{"formula": "O6SeSr2Zn", "sg": "#225", "xc": "LAK", "CBM effective mass [m₀]": 0.24}
{"formula": "TaCo2Al", "sg": "Fm-3m", "case": "(110) surface, 8.3 Å film", "xc": "SevenNet-l3i5 (machine-learned potential)", "surface energy [J m⁻²]": 1.86}
{"formula": "Ga2LaZn5", "sg": "#71", "case": "(010) facet, 14.1 Å thick film", "xc": "MACE-MPA-0 (machine-learned potential)", "surface energy [J m⁻²]": 0.89}
{"formula": "calcium orthogermanate (Ca2GeO4)", "sg": "#70", "case": "substitutional Sb impurity at the Ge site, substitution level 1/6", "xc": "DFT-r2SCAN", "M_tot per cell [μB]": 1, "maximum local spin moment [μB]": 0.144}
{"formula": "Ca2InGaPN", "sg": "Imm2", "xc": "DFT-PBEsol", "volume per atom [Å³ per atom]": 20.5}
{"formula": "N7V3Zr4", "sg": "#160", "xc": "PBEsol+DMFT", "largest local d moment surviving at long times in the paramagnet [μB]": 1.861, "highest instantaneous on-site magnetic moment of the d electrons [μB]": 2.392}
{"formula": "TiCr2Mn", "sg": "F-43m", "case": "neutral Cr-on-Ti antisite, 32-atom cell", "xc": "DFT-PBEsol", "mean radial displacement of the defect's first coordination shell (positive outward) [angstrom]": -0.048, "maximum host-atom displacement Δr_max [angstrom]": 0.060}
{"formula": "CSScY", "sg": "#160", "case": "(11-20) facet, 3.6 Å thick film", "xc": "r²SCAN+D3(BJ)-ATM", "valence band maximum below the vacuum level [eV]": 3.62}